{"compound": "tetragonal PtPb₂", "space_group": "No. 140", "system": "(100) facet, 13.9 Å slab", "method": "DFT-HSE06", "electronic density of states near the Fermi level (within about 0.2 eV) [states/eV per atom]": 0.386}
{"compound": "tetragonal Ir₂CuO₆", "space_group": "No. 136", "system": "(100) facet, 4.5 Å slab", "method": "SOGGA", "electronic density of states near the Fermi level (within about 0.2 eV) [states/eV per atom]": 0.723}
{"compound": "cubic CaInF₆", "space_group": "No. 225", "system": "(001) facet, 12.9 Å slab", "method": "DFT-PBEsol", "electronic density of states near the Fermi level (within about 0.2 eV) [states/eV per atom]": 1.981}
{"compound": "Ru2NiCu", "space_group": "P4/mmm", "method": "DFT-PBEsol", "electronic density of states near the Fermi level (within about 0.2 eV) [states/eV per atom]": 1.147, "average band velocity magnitude at EF [10⁵ m/s]": 3.281, "arithmetic mean of the Voigt and Reuss shear moduli [GPa]": 93.76, "Young's modulus (Voigt–Reuss–Hill average) [GPa]": 251.2, "second-order elastic constant C11 [GPa]": 355.7, "second-order elastic constant C12 [GPa]": 250.0}
{"compound": "tetragonal Ti₄RuFe₃", "space_group": "No. 123", "system": "(110) facet, 4.2 Å slab", "method": "DFT-r2SCAN", "electronic density of states near the Fermi level (within about 0.2 eV) [states/eV per atom]": 1.142}
{"compound": "hexagonal Ti₄InSnC₂", "space_group": "No. 187", "system": "(112̄0) facet, 4.7 Å slab", "method": "DFT-PBEsol", "electronic density of states near the Fermi level (within about 0.2 eV) [states/eV per atom]": 0.751}
{"compound": "tetragonal Pt₂CuGa", "space_group": "No. 139", "system": "(100) facet, 9.9 Å slab", "method": "optB86b-vdW", "remark": "doubtful", "electronic density of states near the Fermi level (within about 0.2 eV) [states/eV per atom]": 0.409}
{"compound": "monoclinic Ag₂Te₂Se", "space_group": "No. 12", "system": "(100) facet, 13.8 Å slab", "method": "DFT-HSE06", "electronic density of states near the Fermi level (within about 0.2 eV) [states/eV per atom]": 0.317}
{"compound": "tetragonal Ca₃Mg₄Sc", "space_group": "No. 123", "system": "(110) facet, 8.0 Å slab", "method": "DFT-r2SCAN", "electronic density of states near the Fermi level (within about 0.2 eV) [states/eV per atom]": 1.072}
{"compound": "V3Ru2Ga2", "space_group": "R-3m", "system": "(10-11) surface, 7.2 Å film", "method": "DFT-r2SCAN", "electronic density of states near the Fermi level (within about 0.2 eV) [states/eV per atom]": 0.751}
{"compound": "rhombohedral MgYRh₄Sb₂", "space_group": "No. 166", "system": "(112̄0) facet, 8.9 Å slab", "method": "DFT-HSE06", "electronic density of states near the Fermi level (within about 0.2 eV) [states/eV per atom]": 0.375}
{"compound": "RhPt2B", "space_group": "Pmmn", "system": "(100) surface, 4.2 Å film", "method": "DFT-r2SCAN", "electronic density of states near the Fermi level (within about 0.2 eV) [states/eV per atom]": 1.137}
{"compound": "orthorhombic Mg₃ZrPt₂", "space_group": "No. 26", "system": "(110) facet, 11.2 Å slab", "method": "DFT-PBEsol", "electronic density of states near the Fermi level (within about 0.2 eV) [states/eV per atom]": 0.600}
{"compound": "tetragonal Ta₂MoPd", "space_group": "No. 123", "system": "(110) facet, 9.1 Å slab", "method": "HSEsol", "remark": "doubtful", "electronic density of states near the Fermi level (within about 0.2 eV) [states/eV per atom]": 0.485}
{"compound": "tetragonal Zr₅AgIn₄", "space_group": "No. 123", "system": "(101) facet, 9.2 Å slab", "method": "optB88-vdW", "electronic density of states near the Fermi level (within about 0.2 eV) [states/eV per atom]": 0.906}
{"compound": "tetragonal Ag₃Cu", "space_group": "No. 129", "system": "(100) facet, 4.3 Å slab", "method": "r2SCAN+D3(BJ)-ATM", "electronic density of states near the Fermi level (within about 0.2 eV) [states/eV per atom]": 0.264}